## orthorhombic CuMnVO4 (copper manganese vanadium oxide) (space group Cmcm)
r2SCAN+U and HSE06 results
vibrational frequency with the highest IR intensity: 796 cm⁻¹
infrared intensity I_IR of the strongest IR-active phonon: 1378 km/mol
combined IR intensity of all vibrational modes: 4948 km/mol
highest infrared-active longitudinal optical mode frequency: 885 cm⁻¹

## orthorhombic CaBi2O7B2 (space group Pnma)
r2SCAN+rVV10 and r2SCAN results
vibrational frequency with the highest IR intensity: 1352 cm⁻¹
infrared intensity I_IR of the strongest IR-active phonon: 1957 km/mol
combined IR intensity of all vibrational modes: 10430 km/mol
highest infrared-active longitudinal optical mode frequency: 1443 cm⁻¹

## cubic Mg6FeO8 (magnesium iron oxide) (space group Fm-3m)
r2SCAN+U and HSE06 results
vibrational frequency with the highest IR intensity: 432 cm⁻¹
infrared intensity I_IR of the strongest IR-active phonon: 3508 km/mol
combined IR intensity of all vibrational modes: 8362 km/mol
highest infrared-active longitudinal optical mode frequency: 711 cm⁻¹

## NaSO2 (space group P2/c)
r²SCAN results
vibrational frequency with the highest IR intensity: 1041 cm⁻¹
infrared intensity I_IR of the strongest IR-active phonon: 628 km/mol
combined IR intensity of all vibrational modes: 1465 km/mol
highest infrared-active longitudinal optical mode frequency: 1134 cm⁻¹

## SrAl2As2 (space group R-3m)
r2SCAN+rVV10 and r2SCAN results
vibrational frequency with the highest IR intensity: 283 cm⁻¹
infrared intensity I_IR of the strongest IR-active phonon: 1063 km/mol
combined IR intensity of all vibrational modes: 1531 km/mol
highest infrared-active longitudinal optical mode frequency: 322 cm⁻¹

## BaAgScTe2Se (space group Cmcm)
r2SCAN+rVV10 and r2SCAN results
vibrational frequency with the highest IR intensity: 143 cm⁻¹
infrared intensity I_IR of the strongest IR-active phonon: 608 km/mol
combined IR intensity of all vibrational modes: 1881 km/mol
highest infrared-active longitudinal optical mode frequency: 237 cm⁻¹

## Ba3HfSn2O9 (space group P-3m1)
r²SCAN results
vibrational frequency with the highest IR intensity: 259 cm⁻¹
infrared intensity I_IR of the strongest IR-active phonon: 3678 km/mol
combined IR intensity of all vibrational modes: 13552 km/mol
highest infrared-active longitudinal optical mode frequency: 739 cm⁻¹

## orthorhombic AlInP2S8 (space group P222)
r2SCAN+rVV10 and r2SCAN results
vibrational frequency with the highest IR intensity: 450 cm⁻¹
infrared intensity I_IR of the strongest IR-active phonon: 1480 km/mol
combined IR intensity of all vibrational modes: 3585 km/mol
highest infrared-active longitudinal optical mode frequency: 599 cm⁻¹

## TeS (space group P1)
r2SCAN+rVV10 and r2SCAN results
vibrational frequency with the highest IR intensity: 168 cm⁻¹
infrared intensity I_IR of the strongest IR-active phonon: 60.2 km/mol
combined IR intensity of all vibrational modes: 296 km/mol
highest infrared-active longitudinal optical mode frequency: 422 cm⁻¹

## orthorhombic VSrO3Cl (space group Pnma)
r²SCAN results
vibrational frequency with the highest IR intensity: 289 cm⁻¹
infrared intensity I_IR of the strongest IR-active phonon: 1972 km/mol
combined IR intensity of all vibrational modes: 4481 km/mol
highest infrared-active longitudinal optical mode frequency: 1041 cm⁻¹

## orthorhombic bismuth metaphosphate (space group C2221)
r²SCAN results
vibrational frequency with the highest IR intensity: 1250 cm⁻¹
infrared intensity I_IR of the strongest IR-active phonon: 2279 km/mol
combined IR intensity of all vibrational modes: 12239 km/mol
highest infrared-active longitudinal optical mode frequency: 1352 cm⁻¹

## beta-gallium monosulfide (space group P63/mmc)
r2SCAN+rVV10 and r2SCAN results
vibrational frequency with the highest IR intensity: 296 cm⁻¹
infrared intensity I_IR of the strongest IR-active phonon: 451 km/mol
combined IR intensity of all vibrational modes: 493 km/mol
highest infrared-active longitudinal optical mode frequency: 359 cm⁻¹